Y₂AgAl₈ (Cmmm), Zn substitutional on Al (Zn(Al)) (site 2 of 3), 1 in 24 by DFT-r2SCAN => substitutional energy 0.00 eV
YNi₂GeP (I4mm), neutral P self-interstitial (Pᵢ), 25-atom cell by DFT-r2SCAN => density of electronic states g(E) within roughly 0.4 eV on either side of the Fermi level 0.405 states/eV per atom
InAl₂GaP₃As (Pm) by HSE12 (remark: doubtful) => CBM effective mass 0.32 m_e
K₂NiF₆ (dipotassium hexafluoronickelate) (Fm-3m), (110) surface, 11.4 Å film by PET-OMAD-S (machine-learned potential) => surface formation energy 0.18 J m⁻²
fischesserite (Ag₃AuSe₂), Sb substitutional on Se (Sb(Se)), 1 in 8 by DFT-PBEsol => calculated E_LUMO − E_HOMO 0.000 eV
(11-20)-oriented BaNiSn₂ surface (R-3m), 4.3 Å film by r2SCAN+rVV10 => density of electronic states g(E) within roughly 0.2 eV on either side of the Fermi level 0.840 states/eV per atom
BiSe2 (C2/m), sheet, 2 layers by r2SCAN+D3(BJ) => cleaving energy 0.53 J m⁻²
GaB3N3P (P3m1), (11-20) surface, 7.2 Å film by DFT-HSE06 => calculated VBM–CBM gap 1.46 eV
CaYAu2Ga4 (Amm2), Ti substituting for Ca, 1 in 4 by DFT-r2SCAN => cell parameter a 6.615 Å, b-axis length 4.447 Å, c-axis lattice parameter 10.25 Å, average distance from the dopant site to its 17 nearest neighbors 3.237 Å, relative variation of the volume per atom -1.865 %
SrLaCa₂Au₄Ga₄ (C2/m) by DFT-PBEsol => mean bond length at the Sr site for 14-fold coordination 3.378 Å, mean bond length at the La site for 14-fold coordination 3.358 Å
(110)-oriented RbCuC₂ surface (P4/mmm), 9.5 Å film by PET-OMat-S (machine-learned potential) => surface formation energy 0.12 J m⁻²
TiPd₉Te₂ (P4/mmm) by MGGAC => density of electronic states g(E) within roughly 0.4 eV on either side of the Fermi level 0.682 states/eV per atom
Ag₃PSe₄ (Pmn2₁), Ir substitutional on P (Ir(P)), 1 in 4 by DFT-PBEsol => substitutional energy 1.42 eV
CaMn₄Ge₆ (I-42m) by HSEsol => calculated VBM–CBM gap 0.00 eV
K₆CuSi₂O₈ (P-1), P substitutional on O (P(O)) (site 4 of 4), 1 in 16 by r2SCAN+D4 (remark: doubtful: it includes the strain energy of another functional's geometry) => substitutional energy 5.65 eV
(10-10)-oriented Ni₂Zn₂Ge surface (P-3m1), 3.4 Å film by DFT-PBEsol => density of electronic states g(E) within roughly 0.2 eV on either side of the Fermi level 0.559 states/eV per atom